DFT results

| formula | space group | functional | V/N [Å3/atom] |
|---|---|---|---|
| Ca2Ni4GaSi3 | P-4m2 | r²SCAN | 15.3 |
| Zr2MnOs3 | No. 166 | r²SCAN | 16.5 |